{"compound": "CaBeO2", "space_group": "#122", "method": "PET-OMat-S (machine-learned potential)", "lowest optical phonon at the zone centre (negative if imaginary) [cm⁻¹]": 148.3}
{"compound": "Lu2GeTe", "space_group": "#122", "method": "r²SCAN+D3(BJ)", "energy of formation [eV/atom]": -0.69}
{"compound": "Ta7Cr", "space_group": "I4/mmm", "method": "DFT-LDA", "computed band gap [eV]": 0.00}
{"compound": "In2Al6As6BiSb", "space_group": "Cm", "system": "+1.5% shear strain between [100] and [010]", "method": "DFT (PBEsol)", "remark": "doubtful: the gap is so narrow that the bands may be crossed or inverted", "computed smallest direct gap [eV]": 0.041}
{"compound": "TeAsI", "space_group": "#12", "method": "r²SCAN+D3(BJ)", "hole mass (harmonic mean over directions) [m_e]": 1.106}
{"compound": "MoSrS4", "space_group": "#141", "system": "ε_biax = +4.5% in the (001) plane, all other strains zero", "method": "DFT (PBEsol)", "hole mass (harmonic mean over directions) [m_e]": 1.952, "energy relative to the unstrained cell [meV/atom]": 16.14, "mean in-plane stress, positive in tension [GPa]": 1.844}
{"compound": "SnZnMn6", "space_group": "#187", "system": "in the Mn6ZnGe lattice", "method": "r2SCAN meta-GGA", "density of states within about 0.2 eV of the Fermi level [states/eV per atom]": 0.953, "spin polarisation near the Fermi level [%]": 0.83, "largest spin moment on one atom [μB]": 2.087}
{"compound": "1T-niobium ditelluride", "system": "-2.4% uniaxial strain parallel to [11-20]", "method": "HISS", "density of states within about 0.2 eV of the Fermi level [states/eV per atom]": 0.482, "mean Fermi velocity [10⁵ m/s]": 6.002}
{"compound": "RhNiZnGa", "space_group": "F-43m", "system": "+3.6% biaxial strain in the (110) plane", "method": "HSE06 hybrid DFT", "computed band gap [eV]": 0.00}
{"compound": "Ni4ReY", "space_group": "#216", "method": "r2SCAN meta-GGA", "density [g/cm³]": 10.44, "mean distance to the nearest neighbour [Å]": 2.560, "lattice constant a [Å]": 6.872, "mean distance from the Re site to its 16 nearest neighbours [Å]": 2.879}
{"compound": "Al5RhNiCo2Ru", "space_group": "#38", "method": "PBEsol+DMFT", "computed band gap [eV]": 0.00}
{"compound": "MoZr2Si2", "space_group": "#12", "method": "MACE-MPA-0 (machine-learned potential)", "shear modulus (Hill average) [GPa]": 75.51, "Young's modulus (Hill average) [GPa]": 197.1, "Poisson's ratio (Hill average)": 0.305, "longitudinal speed of sound in a polycrystal [km/s]": 6.530, "transverse speed of sound in a polycrystal [km/s]": 3.460, "elastic Debye temperature [K]": 442.5}
{"compound": "C8H20Cl4Se2Sn", "space_group": "P21/c", "system": "at 1 GPa", "method": "r²SCAN+D3(BJ)-ATM", "computed band gap [eV]": 3.06}
{"compound": "CoV", "space_group": "#221", "system": "+3% uniaxial strain parallel to [111]", "method": "DFT (PBEsol)", "lattice constant a [Å]": 2.869, "density [g/cm³]": 7.732, "mean distance to the nearest neighbour [Å]": 2.463, "shortest distance from V to its first shell of neighbours [Å]": 2.463, "longest distance from V to its first shell of neighbours [Å]": 2.548, "mean transverse strain [%]": -0.875}
{"compound": "AcCd2BiO6", "space_group": "R3", "method": "HSEsol", "mean electron mass [m_e]": 0.28}
{"compound": "Li2O", "space_group": "Pnma", "system": "-3% biaxial strain in the (100) plane", "method": "HSE06 hybrid DFT", "computed band gap [eV]": 8.12, "measured": "unstrained Li2O (Fm-3m): band gap = 8.0 eV (single crystal)"}